Computed values

Calculations on tetragonal CeHgV2O8 in I-4m2 with r2SCAN shifted to the HSE06 gap yield a refractive index at long wavelengths of 2.26, an electronic permittivity of 5.11, a refractive index at 589 nm of 2.40, a birefringence at long wavelengths of 0.126, a birefringence at 589 nm of 0.139 and a Abbe number of 10.
With r2SCAN+rVV10 shifted to the HSE06 gap, we obtain for hexagonal K2Pb3(CO3)3F2 in P6_3/mmc a refractive index at long wavelengths of 1.84, an electronic permittivity of 3.40, a refractive index at 589 nm of 1.88, a birefringence at long wavelengths of 0.173, a birefringence at 589 nm of 0.187 and a Abbe number of 30.
With r2SCAN+rVV10 shifted to the HSE06 gap, we obtain for orthorhombic BaGeSe3 in Cmce a refractive index at long wavelengths of 2.71, an electronic permittivity of 7.33, a refractive index at 589 nm of 3.25, a birefringence at long wavelengths of 0.811, a birefringence at 589 nm of 1.726 and an onset of direct absorption at 1 per μm of 1.87 eV.
With r2SCAN shifted to the HSE06 gap + SOC, we obtain for tetragonal SrMg2Bi2 in I4/mmm a refractive index at long wavelengths of 3.97, an electronic permittivity of 15.7, a refractive index at 589 nm of 4.38, a birefringence at long wavelengths of 0.753, a birefringence at 589 nm of 0.089 and an onset of direct absorption at 1 per μm of 0.61 eV.
Calculations on monoclinic CsRbBe2Br6 in C2/c with r2SCAN+rVV10 shifted to the HSE06 gap yield a refractive index at long wavelengths of 1.63, an electronic permittivity of 2.65, a refractive index at 589 nm of 1.65, a birefringence at long wavelengths of 0.072, a birefringence at 589 nm of 0.078 and a Abbe number of 40.
With r2SCAN shifted to the HSE06 gap + SOC, we obtain for monoclinic RbAuZrTe3 in P2_1/m a refractive index at long wavelengths of 3.23, an electronic permittivity of 10.4, a refractive index at 589 nm of 3.53, a birefringence at long wavelengths of 0.625, a birefringence at 589 nm of 0.752 and an onset of direct absorption at 1 per μm of 0.72 eV.
With r2SCAN shifted to the HSE06 gap, we obtain for tetragonal GeS2 (germanium disulphide) in I-42d a refractive index at long wavelengths of 2.34, an electronic permittivity of 5.49, a refractive index at 589 nm of 2.46, a birefringence at long wavelengths of 0.082, a birefringence at 589 nm of 0.081 and a Abbe number of 16. When GeS2 (amorphous) is measured, the refractive index is 2.2 (at 589 nm).
Calculations on rhombohedral LiCdTeI in R3m with r2SCAN+rVV10 shifted to the HSE06 gap yield a refractive index at long wavelengths of 2.24, an electronic permittivity of 5.02, a refractive index at 589 nm of 2.45, a birefringence at long wavelengths of 0.167, a birefringence at 589 nm of 0.305 and an onset of direct absorption at 1 per μm of 2.33 eV.
With r2SCAN+rVV10 shifted to the HSE06 gap, we obtain for monoclinic Sr4AsSe2I in P2/m a refractive index at long wavelengths of 2.36, an electronic permittivity of 5.56, a refractive index at 589 nm of 2.64, a birefringence at long wavelengths of 0.055, a birefringence at 589 nm of 0.218 and an onset of direct absorption at 1 per μm of 1.59 eV.
With r2SCAN shifted to the HSE06 gap, we obtain for monoclinic KGeNbO5 in C2/c a refractive index at long wavelengths of 1.96, an electronic permittivity of 3.84, a refractive index at 589 nm of 2.01, a birefringence at long wavelengths of 0.129, a birefringence at 589 nm of 0.150 and a Abbe number of 25.
Calculations on orthorhombic Cs2LiVS4 in Fddd with r2SCAN+rVV10 shifted to the HSE06 gap yield a refractive index at long wavelengths of 2.09, an electronic permittivity of 4.37, a refractive index at 589 nm of 2.25, a birefringence at long wavelengths of 0.056, a birefringence at 589 nm of 0.102 and an onset of direct absorption at 1 per μm of 2.83 eV.
With r2SCAN+rVV10 shifted to the HSE06 gap, we obtain for monoclinic C10H24N2O2 in P2_1 a refractive index at long wavelengths of 1.58, an electronic permittivity of 2.51, a refractive index at 589 nm of 1.60, a birefringence at long wavelengths of 0.023, a birefringence at 589 nm of 0.025 and a Abbe number of 69.
Calculations on monoclinic CaC2O4·H2O in P2_1/c with r2SCAN+rVV10 shifted to the HSE06 gap yield a refractive index at long wavelengths of 1.60, an electronic permittivity of 2.56, a refractive index at 589 nm of 1.62, a birefringence at long wavelengths of 0.160, a birefringence at 589 nm of 0.171 and a Abbe number of 52. As measured, CaC2O4·H2O (P21/c) has a refractive index of 1.553 (whewellite, at 589 nm, middle principal value).
Calculations on orthorhombic NiPNO5 in Pmn2_1 with r2SCAN+U+rVV10 shifted to the HSE06 gap yield a refractive index at long wavelengths of 1.77, an electronic permittivity of 3.14, a refractive index at 589 nm of 1.86, a birefringence at long wavelengths of 0.266, a birefringence at 589 nm of 0.324 and a Abbe number of 7.4.
With r2SCAN+rVV10 shifted to the HSE06 gap, we obtain for KNaCeBr6 in P42nm a refractive index at long wavelengths of 1.83, an electronic permittivity of 3.34, a refractive index at 589 nm of 1.96, a birefringence at long wavelengths of 0.015, a birefringence at 589 nm of 0.010 and an onset of direct absorption at 1 per μm of 2.49 eV.
With r2SCAN shifted to the HSE06 gap, we obtain for cubic ordered Cd0.25Zn0.75S in P-43m a refractive index at long wavelengths of 2.29, an electronic permittivity of 5.24, a refractive index at 589 nm of 2.39, a Abbe number of 15, an onset of direct absorption at 1 per μm of 2.96 eV and a theoretical onset above band gap of 0.02 eV.